Simulation summary

| crystal | system | theory | remark | density of states at the Fermi level in cation plane 7 [per eV per cation] | density of states at the Fermi level in cation plane 8 [per eV per cation] |
|---|---|---|---|---|---|
| TaC/ZnO/TaC stack in short circuit ((0001)-oriented wurtzite film, C-terminated (111) electrodes) | 8 cation layers, rock-salt TaC strained to match the film, abrupt interfaces, single domain, layers numbered along the polarization direction | r2SCAN+rVV10 | not checked against measurements | 0.0019 | 0.015 |
| short-circuited LaNiO<sub>3</sub>(001)/wurtzite GaN(0001)/LaNiO<sub>3</sub>(001) capacitor with LaO-terminated electrodes | 8 cation planes thick, cubic perovskite LaNiO3 strained to fit the film, single domain, planes counted from the interface that the polarization points away from | r2SCAN+rVV10 | not checked against measurements; an electrode reconstructed; an interface reacted | 0.029 | 0.19 |